IrO5Sr2 (Pna21, #33); r²SCAN+rVV10; net spin moment: 0.00 μB per atom
rock-salt ScSe (Fm-3m, #225); r²SCAN+rVV10; net spin moment: 0.00 μB per atom
Au2Sb3 (R-3m, #166); optB86b-vdW; net spin moment: 0.00 μB per atom
LiAgF3 (Cmmm); r2SCAN; net spin moment: 0.00 μB per atom
As2Ba2Ca2O (I4/mmm, #139); r2SCAN; net spin moment: 0.00 μB per atom
Fe15GaGe4 (R-3m, #166); r2SCAN; net spin moment: 1.81 μB per atom
CCrGeV (P-3m1, #164); PBEsol; net spin moment: 0.00 μB per atom
In5Sc3 (Cmmm, #65); r2SCAN; net spin moment: 0.00 μB per atom
ordered Hf0.5Zr0.5N (R-3m, #166); r2SCAN; net spin moment: 0.00 μB per atom
Au3NiSc4 (P4/mmm, #123); r2SCAN; net spin moment: 0.00 μB per atom
Al2Fe4Y3 (P-1, #2); r2SCAN; net spin moment: 0.00 μB per atom
columbite-type O6V2Zn; r²SCAN+U; net spin moment: 0.00 μB per atom
BPSi2 (I212121, #24); r2SCAN; net spin moment: 0.00 μB per atom
LaRuGe3 (I4mm); r2SCAN; net spin moment: 0.00 μB per atom
AlGdO3 perovskite (Pnma, #62); r2SCAN; net spin moment: 0.00 μB per atom
Mn2Fe3Ga3 (Cm); r2SCAN; net spin moment: 0.00 μB per atom
θ-Ni2Si (P63/mmc); r2SCAN; net spin moment: 0.00 μB per atom
BaHo2Te4 (Pnma, #62); r²SCAN+rVV10 (remark: 4f moments left out); net spin moment: 0.00 μB per atom
FeNi3S4 (P-43m, #215); r2SCAN; net spin moment: 0.02 μB per atom
Li3V5O10 (P1); r²SCAN+U (remark: the magnetic order is undecided); net spin moment: 0.00 μB per atom
Na2O7Te2 (Imma, #74); r²SCAN0; net spin moment: 0.00 μB per atom
As3Ge3Rb (Pnma, #62); r2SCAN; net spin moment: 0.00 μB per atom
Ga8Ni3Y3 (Cm, #8); r2SCAN; net spin moment: 0.00 μB per atom
ordered WTe0.5Se1.5 (P3m1, #156); r²SCAN+rVV10; net spin moment: 0.00 μB per atom
Cl8K6Mg (Fm-3m, #225); r2SCAN; net spin moment: 0.00 μB per atom
Cu2MoSe4 (I-42m, #121); r2SCAN; net spin moment: 0.00 μB per atom
Al4O9V2 (P-3c1, #165); r²SCAN+U; net spin moment: 0.00 μB per atom
FeAlSi (P4mm); r2SCAN; net spin moment: 0.00 μB per atom
K8Sb2Se (Immm, #71); r2SCAN; net spin moment: 0.00 μB per atom
BaO9TeW2 (P21, #4); r2SCAN; net spin moment: 0.00 μB per atom
As2FeK3O6 (P-3m1, #164); r²SCAN+U; net spin moment: 0.00 μB per atom
Ga2Mn (P-1, #2); r2SCAN; net spin moment: 0.00 μB per atom